Computed values

Sc3In2Al3N8 [Cm] (+0.75% biaxial strain in the (010) plane) was studied in PET-OMat-S (machine-learned potential), where its volume equals 11 Å³/atom.